Calculated properties

formula & symmetry & case & method & remark & m_e* [m0] & measured \\
\hline
bismuth(III) bromide (BiBr3) & No. 182 & - & rev-vdW-DF2 & - & 0.57 & - \\
ZrSiC2 & P63mc & - & r2SCAN & - & 0.25 & - \\
fluorite-type tin(IV) oxide & - & lattice fixed to that of ZrO2 & PBEsol & doubtful: the gap is so narrow that the bands may be inverted & 0.12 & unstrained SnO2 (P42/mnm): electron mass 0.3 m_e (density-of-states) \\
BaCd2P2 & No. 164 & external pressure of 6 GPa & r2SCAN & doubtful & 0.18 & - \\
sodium trifluorozincate (NaZnF3) & No. 62 & biaxially strained by +1.5% in the (001) plane & PBEsol & - & 0.48 & - \\
Ge3SeTe2 & No. 12 & - & r2SCAN & doubtful: the gap is so narrow that the bands may be inverted & 0.03 & - \\
Ga2AlN3 & P3m1 & +0.75% biaxial strain in the (0001) plane & PBEsol & - & 0.22 & - \\
Hf2ZrSiO8 & No. 119 & - & RPBE & - & 0.64 & - \\
La4Y2O9 & No. 12 & biaxially strained by +3% in the (001) plane & PBE & doubtful & 1.70 & - \\
Si2GeO6 & No. 5 & biaxially strained by +0.8% in the (001) plane & vdW-DF-C09 & - & 0.60 & - \\
ScIn3Ga2N6 & No. 8 & - & PBEsol & - & 0.12 & - \\
Y6ScInN8 & R-3m & - & r2SCAN & - & 0.34 & - \\